DFT results

Formula; Space group; System; Method; Remark; Result
CuGa5; I4/mcm; neutral Cu interstitial, 24-atom cell, Cu-rich; MACE-MPA-0 (machine-learned potential); -; formation energy 0.32 eV
Zr2Hf2S7Se; P3m1, trigonal; P-on-S substitution (site 1 of 7), 1 in 28; r2SCAN+D3(BJ); doubtful; net spin magnetic moment per cell 0.999 μ_B
Be8S7O; Imm2; -; HSE06; -; "optical absorption threshold at 10 per micron 6.126 eV; 589 nm reflectivity 14.24 %; n(589 nm) 2.212; extinction coefficient k at 589 nm 0.000; n(193 nm) 3.148; extinction coefficient k at 193 nm 0.234"
intermetallic MgZnBi; -; neutral Mg on the Bi site in a sheet, 24-atom cell, from the pure elements; LDA; doubtful: it includes the strain energy of another functional's geometry; formation energy 0.90 eV
lead tin telluride Pb5SnTe6; P2/m, monoclinic; neutral Pb-site vacancy (site 2 of 3), 24-atom cell, from the pure elements; HSE06; doubtful: it includes the strain energy of another functional's geometry; formation energy 2.20 eV
aluminum tin selenide Al2SnSe; I-42d, tetragonal; -; r2SCAN; -; "stiffness matrix element C44 35.89 GPa; Poisson's ratio (Hill) 0.272; longitudinal acoustic velocity (polycrystalline average) 4.811 km/s; polycrystalline transverse sound velocity 2.691 km/s; Θ_D (elastic) 297.9 K"
HfZr3NbN5; I4mm; -; PBEsol; doubtful; electronic DOS in a window of about ±0.4 eV centered on the Fermi energy 0.358 states/eV per atom
beryllium zinc sulfide BeZn3S4; I-42m, tetragonal; -; r2SCAN+rVV10; -; E_f -1.09 eV/atom
YZr5Zn6; Immm; (001) surface, 14.1 Å film; HSE06; -; electronic DOS in a window of about ±0.2 eV centered on the Fermi energy 0.500 states/eV per atom
bismuth scandium telluride BiScTe3; R3m, rhombohedral; 2D slab, 1 layer; HSE06+D3; -; cleavage energy 0.26 J/m2
Sn2S3Te; P3m1, trigonal; Sb-on-Te substitution, 1 in 4; PET-MAD-S 1.6 (machine-learned potential); doubtful: it includes the strain energy of another functional's geometry; energy of substitution 0.69 eV
cesium palladium fluoride CsPd2F5; C2/c, monoclinic; -; r2SCAN+D3(BJ)-ATM; -; electronic DOS in a window of about ±0.4 eV centered on the Fermi energy 0.492 states/eV per atom
copper(II) molybdate-III; -; As-on-Cu substitution, 1 in 4; HSE06; not the ground state; "calculated HOMO-LUMO energy gap ΔE_HL 0.476 eV; net spin magnetic moment per cell 2 μ_B; maximum atom-resolved spin moment 0.792 μ_B"
A15 IrV3; -; Au-on-Ir substitution, 1 in 8; HSE06; -; energy of substitution 2.39 eV
intermetallic TaW2; P63/mmc, hexagonal; -; r2SCAN; -; "electronic DOS in a window of about ±0.4 eV centered on the Fermi energy 0.749 states/eV per atom; Voigt–Reuss–Hill shear modulus 90.95 GPa; VRH Young's modulus 245.0 GPa; stiffness matrix element C11 416.1 GPa; stiffness matrix element C12 196.8 GPa; stiffness matrix element C13 197.1 GPa"
permingeatite (Cu3SbSe4); -; -; N12; -; electronic DOS in a window of about ±0.4 eV centered on the Fermi energy 0.378 states/eV per atom
Rb2AgNbSe4; Fddd; (100) surface, 7.5 Å film; SCAN+rVV10; -; WF 3.90 eV
intermetallic WPt3; Pmmn, orthorhombic; (100) surface plane, 9.1 Å film; AM05; -; WF 5.32 eV
HfIrCuAl; F-43m; (110) surface, 6.6 Å film; vdW-DF-cx; -; calculated E_g 0.00 eV
Li5NaTe2F2; I4/mmm, tetragonal; -; WC; -; calculated E_g 2.82 eV
Sr2Rh3Sb4; Fmmm; (110) surface, 10.3 Å film; r2SCAN; -; electronic DOS in a window of about ±0.2 eV centered on the Fermi energy 0.471 states/eV per atom
intermetallic YNi2Ga; R-3m, rhombohedral; (10-10) surface plane, 11.8 Å film; PBEsol; -; WF 3.74 eV
cesium calcium cadmium oxide Cs2CaCd2O4; C2/m, monoclinic; S-on-O substitution (6-fold site), 1 in 12; AM05; doubtful: it includes the strain energy of another functional's geometry; energy of substitution 1.29 eV
GaB2P2Sb; P3m1, trigonal; -; HSEsol; -; m_e* 0.31 m_0